Calculated properties

At the HSE06 level, a Ga-on-Si substitution (Ga_Si) in alpha-quartz SiO2 (charge 0, spin 1/2, about C1 symmetry, nucleus: Si with 4 O at 1.60 to 1.63 Å, 3.53 Å from the atom with the most spin) (remark: HSE06, which gave the structure, may spread the hole too far) shows an integrated spin magnetization in the atom's Voronoi volume of 0.000 electrons and a p-projected spin magnetization within the atom's PAW sphere of -0.001 electrons.
According to rev-vdW-DF2, the fragmentation of adsorbed AlH(CH3)I into AlHI and CH3 adspecies on Al-terminated Al3Ti(110) (remark: this method puts whole depositions too far uphill) has an energy of reaction with all species adsorbed separately of 0.44 eV.
According to PBEsol, substitutional Y (Y_Ni) in fcc Ni (remark: the same calculation in RPBE missed its lab check) has an Ω_rel of 12.5 Å3, a strain derivative of the formation energy under tensile biaxial strain in the (111) plane of -250 meV/% and a slope of defect formation energy vs. axial tensile strain, uniaxial stress in the [100] direction of -48 meV/%.
According to CCSD(T)//ωB97X-D3(BJ), the gas-phase electron-impact dissociative ionization SnFCl3 + e⁻ → Cl⁺ + SnFCl2 + 2e⁻ (remark: not checked against measurements) has a thermodynamic threshold energy at 0 K of 16.51 eV.
According to r2SCAN ΔSCF on r2SCAN+rVV10 geometries, a surface Si atom (bonded to 3 Si, and to Cl of the adsorbate; 0.3 Å below the adsorbate-free surface's top heavy atom) beside reacted SiMe2Cl2 (split into C2H6ClSi (on Si) and Cl (on Si)) on clean (100) surface of silicon with p(2×2) ordering of buckled dimers (coverage 0.85 per nm²) (remark: its lab check passed, but had no case like this; other products may be lower) has a Si 2p3/2 binding energy (referenced to the vacuum level of the adsorbate-free surface, calibrated to one measured line) of 105.11 eV, an EB(Si 2p3/2) − EB(substrate Si 2p3/2) of 0.86 eV, an initial-state term of ΔEB(Si 2p3/2) relative to the substrate line of 0.65 eV and a Si 2p3/2 final-state shift vs. the substrate line of 0.21 eV.
According to ωB97M-V/SMD//B3LYP-D4, the third transition state in the aqueous cleavage of the Ta-O bond of TaO(OH)2-OTaO(OH)2 (a cluster model of Ta2O5) by HO2⁻ (keeping its O-O bond) (3 further explicit waters, etchant at 1 mol/L, a path on which the metal first binds the new group; at this point: Ta-O forms and 2 H transfers) has a Wiberg bond index of the Ta–O bond to the leaving group of 0.41, an IAO charge on the central Ta atom of 1.94 e, a leaving-oxygen IAO charge of -0.81 e and a Wiberg bond order of the Ta–O bond being formed of 0.53.
At the r²SCAN level, Ti-doped polar orthorhombic Hf0.5Zr0.5O2 (Pca2₁) with Ti on 6.25% of cation sites ((001) film at -1% biaxial strain, one quasi-random Hf15Zr15Ti2O64 cell, lowest unconstrained path found for polarization reversal in 32 formula units) (remark: not checked against measurements; the path passes a structure below both polar states) shows a ferroelectric switching energy barrier of 34.5 meV per formula unit.
At the r²SCAN level, an O atom (bonded to 1 In, 1 Ga and 1 Zn at 1.83 to 2.09 Å) (the higher in coupling of 2 such) in amorphous InGaZnO4 of low density (4.75 g/cm³) (defect-free, quenched sample 7) (remark: such values missed their lab check; a learned potential made the glass) shows a ¹⁷O quadrupolar coupling constant C_Q of 5.15 MHz and an asymmetry ηQ of the quadrupole coupling tensor of 0.64.
At the transition-state theory on rev-vdW-DF2//r2SCAN+rVV10 level, thiophene adsorbed on a-HfO2 (6.7 OH/nm²) (1.19 nm² cell, gas at 10 Pa) (remark: not checked against measurements; one patch of a glass that a learned potential made) shows a log10(equilibrium coverage) of the molecularly adsorbed species at 250 °C, as a fraction of sites and with reactions neglected of -6.5.
According to r2SCAN+rVV10//rev-vdW-DF2, CH2OH/Mo(111) (remark: the same calculation in rev-vdW-DF2 missed its lab check) has a formation energy E_f with respect to gaseous CH4, H2O and H2 of 0.46 eV.
At the transition-state theory on r2SCAN+rVV10 (no better than guessing on published processes) level, the initial uptake of bis(ethylcyclopentadienyl)ruthenium after the inhibitor bis(dimethylamino)dimethylsilane (100 Pa; a layer with a one-molecule gap in each cell wherever it stays, which leaves SiOCH with none) on native copper oxide, modeled as Cu2O(100) with 5.6 bridging OH groups per nm², versus SiOCH, modeled as methylated amorphous SiO2 with 2.8 Si-CH3 and 1.4 OH groups per nm² (precursor at 10 Pa) (remark: this method missed its lab check on sticking probabilities; first steps on ideal surfaces, not a film's selectivity; one patch of a glass that a learned potential made; the slab may have a lower form; this approach missed its lab check on selectivity; uptake on SiOCH may be too high; uptake on oxidised Cu is rough) shows a decimal log of the ratio of uptake rates on oxidized Cu and on SiOCH at 250 °C of 11.5 and a decimal log of the ratio of uptake rates on oxidized Cu and on SiOCH at 350 °C of 8.9.
At the HSE06+rVV10 on r2SCAN+rVV10 geometries level, one Mo atom on free-standing monolayer 1H-MoTe2 with one Mo vacancy (remark: not checked against measurements; a trap on the path costs more to leave; leaving the opening costs more) shows an out-of-plane migration barrier through the layer from the landing site of 0.13 eV.
At the RPBE on r2SCAN+rVV10 geometries level, isolated Ta atom on defective free-standing ML 1H-MoS2 (one V_S, upper S sublayer) (remark: not checked against measurements; from below, a trap on the path costs more to leave) shows a through-layer migration barrier for an atom landing on the upper face, relative to its landing site of 3.32 eV and an Eb(bottom→top) through the sheet, referenced to the landing site of 1.75 eV.
According to B2GP-PLYP-D3(BJ)//ωB97X-D3(BJ), SiH3⁺ formation from gas-phase SiH3O (e⁻ + SiH3O → SiH3⁺ + O + 2e⁻) (parent molecule: siloxy radical) (remark: not checked against measurements) has a thermodynamic threshold energy at 0 K of 12.51 eV.
According to scalar-relativistic LDA, a single gas-phase pair of neutral V and Au atoms (lowest electronic state found, relative to the separate atoms) (remark: not checked against measurements) has an interaction energy at a separation of 0.3 Å of 10086.5 eV, an interaction energy at a separation of 0.35 Å of 6728.5 eV, an interaction energy at a separation of 0.4 Å of 4590.5 eV, an interaction energy at a separation of 0.45 Å of 3223.1 eV, an interaction energy at a separation of 0.5 Å of 2329.2 eV and an interaction energy at a separation of 0.6 Å of 1285.0 eV.
At the HSE06 on r2SCAN geometries level, an O atom (bonded to 3 In and 1 Zn; 3.36 Å from the defect) at an O vacancy (charge 0; the missing O was bonded to 2 In, 1 Ga and 1 Zn; nearest metals In at 1.6 Å, In at 2.0 Å, Zn at 2.5 Å, Ga at 2.8 Å and Zn at 3.6 Å) in amorphous In-Ga-Zn-O (In:Ga:Zn = 5:1:3) (remark: such values missed their lab check; a learned potential made the glass) shows a ¹⁷O quadrupolar coupling constant C_Q of 1.45 MHz.